- gaseous PdBr2, name: palladium dibromide: ωB97X-D3(BJ) Pd-Br distance (center to ligand) 2.293 Å, Br-Pd-Br angle 93 degrees